Calculated properties

| compound | space group | method | net magnetic moment [μB/atom] |
|---|---|---|---|
| MgAl2S4 (magnesium thioaluminate) | Pc, #7 | r²SCANh | 0.0 |
| MgCdSi | P6/mmm | DFT-r2SCAN | 0.0 |
| BaSO4 (barium sulfate) | I-42m, #121 | DFT-r2SCAN | 0.0 |
| Sr5GeP2 | C2/c | DFT-HSE06 | 0.0 |
| Ag3 Cl6 Ru1 | R-3m, #166 | r²SCAN+rVV10 | 0.0 |
| Hf3 O4 | I-4m2, #119 | DFT-r2SCAN | 0.0 |
| ordered In0.25Ga0.75N | Pmn2_1, #31 | DFT-r2SCAN | 0.0 |
| F7 Ga1 Hf1 | Cmme, #67 | r²SCAN+rVV10 | 0.0 |
| F31 Fe9 | P1, #1 | r²SCAN+U | 0.1 |
| B18 C2 Ti11 | Immm, #71 | DFT-r2SCAN | 0.0 |
| CuTiO2 | Pmm2 | r²SCAN+U | 0.0 |
| Mo2O5 (molybdenum(V) oxide) | C2/m, #12 | r²SCAN+U | 0.0 |